compound; case; method; remark; result
Ti substituting for Ni at the coincidence interface of NiAl(110) with Ru(0001); one solute atom per 0.93 nm², matched at 8:15 surface cells, rotated by 30°, Ru strained by -0.2% and -2.2%; r²SCAN; "not checked against measurements; an idealized interface, with no sites tried inside the Ru; the conductor would break within itself first"; free surface segregation energy, substitutional bulk NiAl reference, solute at the Ru fracture surface, negative for binding -1.53 eV
Mn_Al at the CSL interface between NiAl(110) and wurtzite AlN(000-1) with N termination of the AlN; one solute atom per 0.93 nm², matched at 8:11 surface cells, rotated by 12.4°, AlN strained by 3.7% and -2.7%; r²SCAN; "not checked against measurements; an idealized interface, with no sites tried inside the AlN; the conductor would break within itself first; includes a transfer of charge that parted faces wouldn't have"; ΔE_seg (substitutional site in bulk NiAl → AlN fracture surface, < 0 if bound) -0.83 eV